According to PBEsol, quasi-harmonic to first order, MgHfH4 (R-3m) has an αL (directional mean, 300 K, PBEsol) of 10.7 ppm/K, an average linear thermal expansion coefficient from 300 to 1000 K calculated with PBEsol of 16.6 ppm/K and a thermodynamic Gruneisen parameter γth from PBEsol at T = 300 K of 1.41.
At the PBEsol, quasi-harmonic to first order level, TbNiPdP2 (I-4m2) shows an αL (directional mean, 300 K, PBEsol) of 13.4 ppm/K, an average linear thermal expansion coefficient from 300 to 1000 K calculated with PBEsol of 14.2 ppm/K, a thermodynamic Gruneisen parameter γth from PBEsol at T = 300 K of 2.39 and a PBEsol temperature derivative of pressure at constant volume at 300 K of 6.09 MPa/K.
According to PBEsol, quasi-harmonic to first order, monoclinic niobium diantimonide (C2/m, monoclinic) has an αL (directional mean, 300 K, PBEsol) of 7.9 ppm/K, an average linear thermal expansion coefficient from 300 to 1000 K calculated with PBEsol of 8.2 ppm/K and a thermodynamic Gruneisen parameter γth from PBEsol at T = 300 K of 1.40.
At the PBEsol, quasi-harmonic to first order level, tetragonal LaOPTc (P4/nmm, tetragonal) shows an αL (directional mean, 300 K, PBEsol) of 6.5 ppm/K, an average linear thermal expansion coefficient from 300 to 1000 K calculated with PBEsol of 7.1 ppm/K and a thermodynamic Gruneisen parameter γth from PBEsol at T = 300 K of 0.93.
According to PBEsol, quasi-harmonic to first order, hexagonal Ga3HHf3Mo2 (P6_3/mcm, hexagonal) has an αL (directional mean, 300 K, PBEsol) of 9.8 ppm/K, an average linear thermal expansion coefficient from 300 to 1000 K calculated with PBEsol of 10.7 ppm/K, a thermodynamic Gruneisen parameter γth from PBEsol at T = 300 K of 1.96 and a PBEsol temperature derivative of pressure at constant volume at 300 K of 4.88 MPa/K.
At the PBEsol, quasi-harmonic to first order level, Ni4AlB4 (Immm) shows an αL (directional mean, 300 K, PBEsol) of 10.5 ppm/K, an average linear thermal expansion coefficient from 300 to 1000 K calculated with PBEsol of 12.2 ppm/K, a thermodynamic Gruneisen parameter γth from PBEsol at T = 300 K of 1.90 and a PBEsol temperature derivative of pressure at constant volume at 300 K of 7.06 MPa/K.
According to PBEsol, quasi-harmonic to first order, rhombohedral Au4Hg2MgPr2 (R-3m, rhombohedral) has an αL (directional mean, 300 K, PBEsol) of 15.4 ppm/K, an average linear thermal expansion coefficient from 300 to 1000 K calculated with PBEsol of 15.8 ppm/K, a thermodynamic Gruneisen parameter γth from PBEsol at T = 300 K of 2.24 and a PBEsol temperature derivative of pressure at constant volume at 300 K of 4.14 MPa/K.
According to PBEsol, quasi-harmonic to first order, rhombohedral Au5MgPr2Zn2 (R-3m, rhombohedral) has an αL (directional mean, 300 K, PBEsol) of 16.7 ppm/K, an average linear thermal expansion coefficient from 300 to 1000 K calculated with PBEsol of 17.1 ppm/K, a thermodynamic Gruneisen parameter γth from PBEsol at T = 300 K of 2.35 and a PBEsol temperature derivative of pressure at constant volume at 300 K of 4.75 MPa/K.